DFT results

Crystal	Space group	Functional	Average distance from the O site to its 4 nearest neighbors [Å]
MgHg3O4	Pm, no. 6	r²SCAN	2.199